Computed values

We ran r²SCAN+SOC on Al3NiY3Ge2 [No. 189] (r2SCAN-relaxed structure) and found that its G/A (ballistic) across (0001) is 0.249 ×10¹⁵ S/m², its G/A (ballistic) across (10-10) is 0.357 ×10¹⁵ S/m², its G/A (ballistic) across (11-20) is 0.358 ×10¹⁵ S/m² and its G/A (ballistic) across (10-11) is 0.313 ×10¹⁵ S/m².

We ran r²SCAN+rVV10 on (3-aminopropyl)triethoxysilane adsorbed on Mo(110), with half a layer of O in threefold hollows (2×1) (coverage 0.55 per nm², intact) (remark: not checked against measurements) and found that its E_slab+ads − E_slab − E_ads,free is -2.24 eV.

We ran r²SCAN + Landauer transport on the hcp Ru(0001)/CsCl-type NiAl(110) interface (from bottom to top, 13:7 cell coincidence, strain no more than 1.1%, close-packed rows aligned) (remark: this method missed its lab check on sharp joins of pure metals; an idealized interface) and found that its specific resistance (resistance × area) is 1.30 fΩ m², its 1 − T̄ for electrons incident from the lower Ru (T̄ = mean transmission probability) is 71.6 %, its ⟨R⟩ from the top NiAl side is 53.4 % and its Landauer conductance per unit area is 0.4796 ×10¹⁵ S/m².

We ran HSE06 on r²SCAN+rVV10 geometries on a stack of MoS2, MoS2 and WS2 (bottom to top) in AbA BcB CaC stacking (stacking notation starts at the bottom, capitals mark anions, common in-plane lattice imposed on the layers) (remark: not checked against measurements) and found that its VBM at Γ relative to the vacuum level above is -5.782 eV, its proportion of the valence-band-edge state localised in layer 1 from the bottom is 9 %, its proportion of the valence-band-edge state localised in layer 2 from the bottom is 47 %, its proportion of the valence-band-edge state localised in layer 3 from the bottom is 44 %, its conduction band edge at K with respect to the vacuum level above the slab is -4.295 eV and its contribution of layer 1 from the bottom to the conduction band minimum is 100 %.

When a single Cu atom adsorbed on graphene is calculated with rev-vdW-DF2 (remark: the same calculation in r2SCAN+rVV10 missed its lab check on barriers), the surface migration energy by the hopping mechanism, easiest direction is 0.007 eV.

We ran DFT-PBEsol on monoclinic HfO2, space group P21/c, with Sc on 12.5% and Nb on 12.5% of cation sites (relaxed lattice parameters and positions (zero stress), one Hf24Sc4Nb4O64 SQS, no configurational averaging) (remark: not checked against measurements) and found that its ⟨ε∞⟩ is 5.22.

When the 12-formula-unit anatase TiO2 cell containing 1 Ba_Ti and 1 oxygen vacancy (V_O) (most stable configuration found, cell and ions fully relaxed, P1 symmetry, ideal anatase axes (a ≤ b), single-domain response at fixed strain, T = 0 K) is calculated with r²SCAN+rVV10 with PBEsol's Born charges and ε∞ (remark: this method missed its lab check; the anatase cell is partly reconstructed), the Tr(ε_static)/3 is 38.0, the static dielectric constant along a is 41.6, the static permittivity εb is 44.9 and the total (ionic + electronic) dielectric constant in the c direction is 27.6.

When brittle cleavage along a (100) sheet of In solutes occupying Si lattice sites in silicon (Si) [No. 227] (1.69 In atoms/nm² (1 per 4 primitive surface cells), charge-neutral supercell, cleaved between atomic layers 1.36 Å apart, In on the relaxed cleavage surface) is calculated with DFT-r2SCAN, the net Bader charge of indium is 0.43 e, the d_min(In-Si) is 2.597 Å, the vertical position of In with respect to the outermost host atom (positive outward) is -0.37 Å and the magnetic moment on the In atom is 0.01 μB.

When slip by 1/2[1-11] on the (110) plane in nickel monoaluminide (NiAl) [No. 221] is calculated with RPBE on r²SCAN geometries (remark: not checked against measurements), the γ_usf with in-plane atomic positions held fixed and relaxation along the plane normal is 778 mJ/m² and the generalized stacking fault energy (GSFE) at the end of the slip path, relaxed only normal to the fault plane is 690 mJ/m².

We ran DFT-r2SCAN on Zn on Ge's site in diamond-cubic Ge [Fd-3m] (at the measured lattice, charge -2, atom: Ge with 1 Zn at 2.38 Å and 3 Ge at 2.44 Å, 2.4 Å from the defect) and found that its Ge Bader charge q (ground state) is -0.05 e and its Bader charge difference Δq of Ge (defective minus pristine crystal) is -0.05 e.

We ran RPBE on r²SCAN+rVV10 geometries on a short-circuited Rh(111)/wurtzite AlN(0001)/Rh(111) capacitor (monodomain ferroelectric 8 cation layers thick, fcc Rh constrained to its in-plane lattice, abrupt interfaces) (remark: not checked against measurements) and found that its E⊥ in the film (normal to the film plane, negative if opposing P) is -0.3 MV/cm.

When RuO3 adsorbed on Ru(10-11) is calculated with rev-vdW-DF2, the ZPE change on adsorption is 0.03 eV, the net QTAIM charge on the adsorbate is -1.76 e, the Δφ on adsorption at 0.93 nm² per adsorbate is 0.07 eV and the maximum harmonic vibrational wavenumber of the adsorbate is 546 cm-1.